Computed values

YScAs [P4/nmm], (100) surface, 8.1 Å film by r2SCAN → mean nearest-neighbor separation 2.848 Å, film thickness t from the outermost nuclear positions 6.630 Å, separation of the closest pair of atoms 2.775 Å
trigonal Ca6 Cl6 O1 S2 [P-31m] by r²SCAN+D3(BJ) → harmonic mean of the directional hole effective masses 1.253 m_0, excess enthalpy over a mechanical mixture of P-3m1 Ca₂SCl₂ and P-3m1 Ca₂OCl₂ 34.80 meV per atom